At the PBEsol level, L10 MnPt (uniaxial strain ∥ [100]: +2.25%) (remark: doubtful: the run may have ended in a false, metastable or unconverged electronic or spin state) shows a DOS within ~0.4 eV of E$_{F}$ of 0.613 states/eV per atom and a largest on-site spin moment of 3.555 μB. When unstrained MnPt (tetragonal, P4/mmm) is measured, the ordered moment is 4.3 μB (for Mn, 290 K).
At the WC level, AlGaMgS$_{3}$Se (space group #9) (remark: doubtful: it includes the strain energy of another functional's geometry) shows a relative energy E$_{rel}$ (reference: P1 ordering) of 36.00 meV atom⁻¹.